Calculated properties

antiperovskite Y3TlC [Pm-3m]
functional: r²SCAN
C 2p-band center vs. EF (occupied states): -2.02 eV

BaTl2Sb [P4mm]
functional: r²SCAN+rVV10
Sb 5s-band center vs. EF (occupied states): -8.92 eV
5p-projected electron count per Sb site in the occupied bands: 4.0
Sb 5p-band center vs. EF (occupied states): -2.11 eV

Na3PaTi2Te6 [C2/m]
functional: r²SCAN+rVV10
Te 5s-band center vs. EF (occupied states): -11.56 eV
5p-projected electron count per Te site in the occupied bands: 4.7
Te 5p-band center vs. EF (occupied states): -3.18 eV

LiTl3Mn2Cl9 [P-3m1]
functional: r²SCAN+U
Cl 3p-band center vs. EF (occupied states): -2.34 eV

Y6InP2Se3 [C2/m]
functional: r²SCAN
P 3p-band center vs. EF (occupied states): -3.27 eV
4p-projected electron count per Se site in the occupied bands: 4.7
Se 4p-band center vs. EF (occupied states): -4.62 eV

TiSbTe4 [C2/m]
functional: r²SCAN+rVV10
Te 5s-band center vs. EF (occupied states): -10.93 eV
5p-projected electron count per Te site in the occupied bands: 4.3
Te 5p-band center vs. EF (occupied states): -2.48 eV

YInBi [I4/mmm]
functional: r²SCAN+rVV10
Bi 6s-band center vs. EF (occupied states): -11.04 eV
6p-projected electron count per Bi site in the occupied bands: 3.5
Bi 6p-band center vs. EF (occupied states): -2.42 eV

CuSnSbS4 [Imma]
functional: r²SCAN
Sb 5s-band center vs. EF (occupied states): -8.23 eV
5p-projected electron count per Sb site in the occupied bands: 2.3
3p-projected electron count per S site in the occupied bands: 4.7
S 3p-band center vs. EF (occupied states): -3.68 eV

SrYNi2As2 [P-3m1]
functional: r²SCAN
As 4p-band center vs. EF (occupied states): -3.36 eV

CrSiTe4 [C2/m]
functional: r²SCAN+rVV10
Te 5p-band center vs. EF (occupied states): -2.62 eV

MgIn12Bi6 [R-3m]
functional: r²SCAN+rVV10
Bi 6p-band center vs. EF (occupied states): -2.64 eV

Ag4Bi3InS8 [R-3m]
functional: r²SCAN
In 5s-band center vs. EF (occupied states): -6.37 eV
5p-projected electron count per In site in the occupied bands: 1.5
3p-projected electron count per S site in the occupied bands: 4.8
S 3p-band center vs. EF (occupied states): -3.18 eV

BaInGe2S6 [C2/c]
functional: r²SCAN+rVV10
Ge 4s-band center vs. EF (occupied states): -10.53 eV
4p-projected electron count per Ge site in the occupied bands: 2.1
3p-projected electron count per S site in the occupied bands: 4.7
S 3p-band center vs. EF (occupied states): -3.82 eV

Sn4AsSeS2 [P2/m]
functional: r²SCAN+rVV10
As 4p-band center vs. EF (occupied states): -3.04 eV
4p-projected electron count per Se site in the occupied bands: 4.5
Se 4p-band center vs. EF (occupied states): -3.63 eV
3p-projected electron count per S site in the occupied bands: 4.6
S 3p-band center vs. EF (occupied states): -3.68 eV

La4SnAsSe2 [P2/m]
functional: r²SCAN+rVV10
Se 4p-band center vs. EF (occupied states): -4.07 eV

Ce3CBi [Pm-3m]
functional: r²SCAN
Bi 6s-band center vs. EF (occupied states): -11.23 eV
6p-projected electron count per Bi site in the occupied bands: 3.6
Bi 6p-band center vs. EF (occupied states): -2.89 eV

AcNiSbH [P3m1]
functional: r²SCAN
Sb 5s-band center vs. EF (occupied states): -9.40 eV
5p-projected electron count per Sb site in the occupied bands: 3.7
Sb 5p-band center vs. EF (occupied states): -2.68 eV
1s-projected electron count per H site in the occupied bands: 1.1
H 1s-band center vs. EF (occupied states): -5.22 eV

InCrTe4 [C2/m]
functional: r²SCAN+rVV10
Te 5s-band center vs. EF (occupied states): -11.06 eV
5p-projected electron count per Te site in the occupied bands: 4.2
Te 5p-band center vs. EF (occupied states): -2.63 eV

La2GaAs [Cmcm]
functional: r²SCAN+rVV10
Ga 4p-band center vs. EF (occupied states): -1.31 eV
4s-projected electron count per As site in the occupied bands: 1.5
As 4s-band center vs. EF (occupied states): -10.23 eV
4p-projected electron count per As site in the occupied bands: 3.8
As 4p-band center vs. EF (occupied states): -2.31 eV

La8AsP3Te4 [R-3m]
functional: r²SCAN+rVV10
Te 5p-band center vs. EF (occupied states): -3.51 eV

La2Co3NiAs4 [P-4m2]
functional: r²SCAN
Ni 3d-band center vs. EF (occupied states): -1.84 eV
4s-projected electron count per As site in the occupied bands: 1.5
As 4s-band center vs. EF (occupied states): -11.61 eV
4p-projected electron count per As site in the occupied bands: 3.7
As 4p-band center vs. EF (occupied states): -4.01 eV

InTiS2 [R-3m]
functional: r²SCAN
S 3p-band center vs. EF (occupied states): -3.94 eV

RhIn6Bi2 [P-62m]
functional: r²SCAN+rVV10
Bi 6s-band center vs. EF (occupied states): -10.77 eV
6p-projected electron count per Bi site in the occupied bands: 3.2
Bi 6p-band center vs. EF (occupied states): -2.96 eV

Sn6Te3Se2S [C2/m]
functional: r²SCAN+rVV10
Te 5p-band center vs. EF (occupied states): -3.38 eV
4p-projected electron count per Se site in the occupied bands: 4.5
Se 4p-band center vs. EF (occupied states): -3.74 eV
3p-projected electron count per S site in the occupied bands: 4.6
S 3p-band center vs. EF (occupied states): -3.89 eV